At the r²SCAN+rVV10 + transition-state theory with a kT/h prefactor level, a trivalent silicon defect bonded to three carbon atoms near the interface of SiO2 on the polar faces of 4H-SiC (0.8 Å into the 4H-SiC from interface 1, the Si face, (0001), of 4H-SiC against SiO2, total charge 0, reaction: Si• + HF → Si-F + H) (remark: one path at one site in one model; the released atom ends up bonded, not free; more than one step, with one saddle converged; not checked against measurements) shows an order of magnitude, log10(k/s⁻¹), of the forward rate with zero-point vibrational energy correction at 125 °C of 1.1, an order of magnitude, log10(k/s⁻¹), of the forward rate with zero-point vibrational energy correction at 400 °C of 6.2, a decadic logarithm of the ZPVE-corrected rate constant of the reverse reaction in s⁻¹ at 125 °C of -22.2 and a decadic logarithm of the ZPVE-corrected rate constant of the reverse reaction in s⁻¹ at 400 °C of -7.6.

At the HSE06 + transition-state theory with a kT/h prefactor level, an O vacancy near the interface of Si4O5N2 on Si(001) (0.8 Å into the amorphous Si4O5N2 from interface 1, total charge 0, reaction: among the atoms of Si-Si + H2, a step that breaks H-H and forms Si-H and Si-H) (remark: one path at one site in one model; a more direct path may be much lower; not checked against measurements) shows an order of magnitude, log10(k/s⁻¹), of the forward rate with zero-point vibrational energy correction at 125 °C of 4.5, an order of magnitude, log10(k/s⁻¹), of the forward rate with zero-point vibrational energy correction at 400 °C of 8.2, a decadic logarithm of the ZPVE-corrected rate constant of the reverse reaction in s⁻¹ at 125 °C of -22.7 and a decadic logarithm of the ZPVE-corrected rate constant of the reverse reaction in s⁻¹ at 400 °C of -7.9.

At the r²SCAN+rVV10 + transition-state theory with a kT/h prefactor level, a regular Ga-O bond near the interface of amorphous Al2O3 on amorphous InGaZnO4 (2.3 Å into the amorphous InGaZnO4 from interface 1, total charge 0, reaction: among the atoms of Ga-O + HF, a step that breaks Ga-O and O-H and forms O-H) (remark: one path at one site in one model; a more direct path may be much lower; not checked against measurements) shows an order of magnitude, log10(k/s⁻¹), of the forward rate with zero-point vibrational energy correction at 125 °C of 7.9, an order of magnitude, log10(k/s⁻¹), of the forward rate with zero-point vibrational energy correction at 400 °C of 10.2, a decadic logarithm of the ZPVE-corrected rate constant of the reverse reaction in s⁻¹ at 125 °C of 6.1 and a decadic logarithm of the ZPVE-corrected rate constant of the reverse reaction in s⁻¹ at 400 °C of 9.1.

At the HSE06 + transition-state theory with a kT/h prefactor level, an O vacancy near the interface of orthorhombic Hf0.5Zr0.5O2(100) on amorphous SiO2 (5.9 Å into the orthorhombic Hf0.5Zr0.5O2 from interface 1, total charge +1, reaction: H in the O vacancy → the vacancy + H on a nearby anion) (remark: one path at one site in one model; not checked against measurements) shows an order of magnitude, log10(k/s⁻¹), of the forward rate with zero-point vibrational energy correction at 125 °C of -22.9 and an order of magnitude, log10(k/s⁻¹), of the forward rate with zero-point vibrational energy correction at 400 °C of -8.0.